Calculated properties

* Zr-Pt-Pd-Zn compound Zr3Pt2PdZn3 (space group P-62m): r²SCAN+SOC theoretical band gap 0.00 eV
* Ru-Ni-Cu-Al compound RuNiCuAl2 (space group I4mm), (100) surface, t_film = 8.9 Å: DFT-PBEsol density of states within about 0.2 eV of the Fermi level 0.545 states/eV per atom
* MoS2Se2Ta (space group Pmc2_1): r²SCAN+SOC density of states within about 0.4 eV of the Fermi level 0.446 states/eV per atom
* Co3Ga3Ge (cobalt gallium germanide) (space group R-3m), neutral germanium antisite on the cobalt site (Ge_Co), supercell size: 28 atoms: DFT-HSE06 density of states within about 0.4 eV of the Fermi level 0.227 states/eV per atom, spin polarisation near the Fermi level 5.54 %, net spin moment of the cell 9.91 μB, largest spin moment on one atom 1.306 μB